Formula & Symmetry & System & Theory & D(E_F) [states/eV per atom] \\
\hline
VN & P-6m2 & at the lattice parameters of TaN & LDA & 0.148 \\